1. ZrMn$_{2}$O$_{6}$ (space group P$\bar{3}$1m), external pressure of 5 GPa: r²SCAN (remark: not the ground state) net spin moment 0.7 Bohr magnetons per atom
2. CdMnP (space group P4/nmm): GGA-PBEsol elastic stiffness coefficient c$_{13}$ 78.92 GPa, elastic stiffness coefficient c$_{33}$ 219.4 GPa, elastic stiffness coefficient c$_{44}$ 49.91 GPa, maximum spin magnetic moment on a single atom 0.428 μB, polycrystalline Poisson's ratio ν (Hill average) 0.304, polycrystalline longitudinal elastic wave velocity v$_{l}$ 5.278 km/s